Simulation summary

| formula | space group | system | method | remark | result |
|---|---|---|---|---|---|
| BaSrZrTiO6 | Pmm2 | -2.4% uniaxial strain along [001], other dimensions held | GGA-PBEsol | - | mean distance to the nearest neighbour 2.136 Å; shortest distance from O to its first shell of neighbours 1.937 Å; longest distance from O to its first shell of neighbours 2.056 Å |
| ordered ZnS0.5Se0.5 | No. 156 | +3% biaxial strain in the (0001) plane | Stillinger-Weber (force field) | - | volume 22.2 Å³/atom |
| AuSb2Sn2 | No. 41 | -2% biaxial strain in the (001) plane | r²SCAN | doubtful: it relaxed to a cell whose proportions differ from the given one's by over 8% | density of states within about 0.2 eV of the Fermi level 0.421 states/eV per atom; mean in-plane stress, positive in tension 1.502 GPa |
| CuAlTi2O6 | R3 | -3% uniaxial strain along [1-100], other dimensions held | HSE | - | calculated smallest direct gap 2.171 eV |